Computed values

With ωB97M-V/SMD//B3LYP-D4 with no outer waters, we obtain for the aqueous conversion of [Zr(OH)5(H2O)]⁻ (distorted octahedral, singlet) to [Zr(OH)5]⁻ (trigonal bipyramidal, singlet) (balanced with H2O(l)) (remark: not checked against measurements) a standard Gibbs free energy change at 25 °C of 1.7 kJ/mol. Calculations on the aqueous conversion of [Zn(C2H4NO2)(H2O)4]⁺ (octahedral, singlet, ligand bound by 1 amine N and 1 carboxyl O) to [Zn(C2H4NO2)(H2O)3]⁺ (trigonal bipyramidal, singlet, ligand bound by 1 amine N and 1 carboxyl O) (balanced by liquid water; ligand, in any protonation state: glycinate) with ωB97M-V/SMD//B3LYP-D4 with no outer waters (remark: not checked against measurements) yield a standard Gibbs free energy change at 25 °C of 5.0 kJ/mol.